DFT results

Formula & Space group & Theory & Result \\
\hline
C$_{7}$H$_{5}$FO$_{3}$ & No. 14 & r²SCAN+SOC & magnitude of the valence-band spin splitting 0.00 meV; valence-band spin-splitting coefficient α 0.00 eV Å; SOC-induced conduction-band spin splitting 0.00 meV; k-linear conduction-band spin-splitting coefficient 0.00 eV Å \\
potassium plutonium oxide (K$_{8}$PuO$_{6}$) & No. 148 & r²SCAN+rVV10 & occupation n_2p per O atom 4.9; band center ε_2p − E$_{F}$ of occupied O states -3.28 eV \\